Compound, Space group, Case, Functional, Theoretical largest spacing between adjacent energy levels near the Fermi level [eV], Theoretical HOMO-LUMO energy gap ΔE_HL [eV]
Cs3AuO, P63/mmc, "N substituting for O, 1 in 6", DFT (r2SCAN), 0.822, 0.822